Compound; Symmetry; System; Theory; Density of states within about 0.2 eV of the Fermi level [states/eV per atom]
A15 Mo3Si; Pm-3n; on the lattice of Ti3Si; optB86b-vdW; 0.532